Calculated properties

formula, symmetry, case, method, remark, result
monoclinic ZrO2, P21/c, "Se on O's site, charge +3, spin 1/2, on the O site with 3 Zr at a mean 2.09 Å, about C1 symmetry, nucleus: O with 3 Zr at 2.07 to 2.18 Å, 2.49 Å from the atom with the most spin", DD-PBE0 on HSE06 geometries, this charge is never the stable one, ¹⁷O A_iso -29.9 MHz; ¹⁷O dipolar hyperfine coupling T (A∥ = a_iso + 2T) -21.9 MHz; C_Q(¹⁷O) -1.64 MHz; Voronoi spin population of the atom 0.134 electrons
monoclinic HfO2, P21/c, "C on O's site next to Mg on Hf's site, charge -1, spin 1/2, on the O site with 3 Hf at a mean 2.08 Å, about C1 symmetry, nucleus: O with 1 C at 1.39 Å, 1 Mg at 2.12 Å and 2 Hf at 2.22 to 2.72 Å, 1.39 Å from the atom with the most spin", r2SCAN on HSE06 geometries, this charge is never the stable one; in a test radical the isotropic part was over 25% off the all-electron value, ¹⁷O A_iso -25.8 MHz; ¹⁷O dipolar hyperfine coupling T (A∥ = a_iso + 2T) -17.0 MHz
α-Al2O3, "R-3c, #167", "defect pair of a silicon-on-aluminum substitution and a silicon-on-aluminum substitution, charge +1, spin 1/2, about C1 symmetry, nucleus: O with 3 Al at 1.81 to 1.91 Å, 2.29 Å from the atom with the most spin", HSE06 hybrid DFT, this charge is never the stable one, ¹⁷O A_iso -104 MHz; ¹⁷O dipolar hyperfine coupling T (A∥ = a_iso + 2T) -13.1 MHz; C_Q(¹⁷O) 2.38 MHz; η_Q 0.77; Voronoi spin population of the atom 0.093 electrons; s-projected spin magnetization within the atom's PAW sphere 0.011 electrons
cubic Y2O3, -, "defect pair of a silicon-on-yttrium substitution and a zirconium-on-yttrium substitution, charge +1, spin 1/2, on the Y site with 6 O at a mean 2.28 Å and the Y site with 6 O at a mean 2.28 Å, about C1 symmetry, nucleus: O with 1 Zr at 2.19 Å and 3 Y at 2.25 to 2.34 Å, 2.19 Å from the atom with the most spin", r2SCAN on HSE06 geometries, this charge is never the stable one; in a test radical the isotropic part was over 25% off the all-electron value, ¹⁷O A_iso -10.5 MHz; ¹⁷O dipolar hyperfine coupling T (A∥ = a_iso + 2T) -2.80 MHz
alpha-quartz SiO2, P3221, "S on O's site next to interstitial O, charge -1, spin 1/2, about C1 symmetry, nucleus: O with 2 Si at 1.59 to 1.77 Å, part of the defect, 2.4 Å from the atom with the most spin", PBEsol on HSE06 geometries, this charge is never the stable one, ¹⁷O A_iso -30.4 MHz; ¹⁷O dipolar hyperfine coupling T (A∥ = a_iso + 2T) -34.3 MHz; Voronoi spin population of the atom 0.206 electrons
HfZrO4, Pc, "Ga on Hf's site next to N on O's site, polar orthorhombic phase, Hf and Zr in alternate (001) planes, charge +1, spin 1/2, on the O site with 2 Hf and 1 Zr at a mean 2.11 Å, about C1 symmetry, nucleus: O with 1 N at 1.38 Å, 1 Hf at 2.14 Å and 1 Zr at 2.31 Å, 1.38 Å from the atom with the most spin", HSE06 hybrid DFT, -, ¹⁷O A_iso -10.2 MHz; ¹⁷O dipolar hyperfine coupling T (A∥ = a_iso + 2T) -23.0 MHz; C_Q(¹⁷O) -11.9 MHz; η_Q 0.67; Voronoi spin population of the atom 0.123 electrons; s-projected spin magnetization within the atom's PAW sphere 0.002 electrons